B on the Si site neighboring interstitial F in 4H-silicon carbide (4H host, defect with charge 0 and Cs point-group symmetry) was studied in r2SCAN meta-GGA (remark: the structure may be metastable in r2SCAN), where its F–C bond length at the defect equals 1.484 Å, its B–F bond length at the defect equals 1.522 Å and its total spin magnetic moment equals 0 μ_B.
An F atom (in C2F3O2; bonded to C; one of 3 alike) of reacted CF3COOH (split into C2F3O2 (on Hf) and H (on O)) on surface-hydroxylated m-HfO2(-111) (2.3 OH_t and 2.3 OH_br per nm²) (coverage 0.76 × 10¹⁴ cm⁻²) was studied in r2SCAN+rVV10 (remark: other products may be lower), where its F–C bond length equals 1.33 Å and its height z (z = 0 at the top heavy atom of the adsorbate-free surface) equals 2.9 Å.